DFT results

crystal  symmetry  system  theory  E_vac − E_F [eV]
TaNi3Pt4  I4/mmm  (101) surface, ending in Pt over Ta  r²SCAN  4.9